{"formula": "tetragonal Cu2La2CaO6", "sg": "I4mm", "xc": "r2SCAN", "net magnetic moment [μB/atom]": 0.00}
{"formula": "tetragonal Ga2Pt7Ir2Mn8", "sg": "I4mm", "xc": "r2SCAN", "formation energy [eV/atom]": -0.62}
{"formula": "hexagonal CoTiGe", "sg": "P-62m", "xc": "PBE", "shear modulus [GPa]": 74.9, "Young's modulus [GPa]": 195}
{"formula": "RbAgNi2F6", "sg": "Fm-3m", "xc": "r2SCAN+U fit to orders", "magnon bandwidth by the fit to orders [meV]": 68, "Curie-Weiss temperature by the fit to orders [K]": -283, "magnon speed by the fit to orders [km/s]": 23.9, "mean-field Néel temperature by the fit to orders [K]": 264}
{"formula": "orthorhombic SiS", "sg": "Pnma", "measured": "SiS (phase not stated): density = 1.853 g/cm³ (288 K)", "xc": "rev-vdW-DF2", "density [g/cm³]": 2.76, "energy above competing phases [meV/atom]": 213, "states at Fermi level [per eV per atom]": 0.05}
{"formula": "hexagonal ZnAuNb", "sg": "P-6m2", "xc": "r2SCAN", "volume [Å³/atom]": 16.3}
{"formula": "SrMnO3", "sg": "R-3m", "xc": "r2SCAN+U", "formation energy [eV/atom]": -2.33}
{"formula": "hexagonal Be3Sc2LiSi3", "sg": "P63/mcm", "xc": "r2SCAN", "formation energy [eV/atom]": -0.38}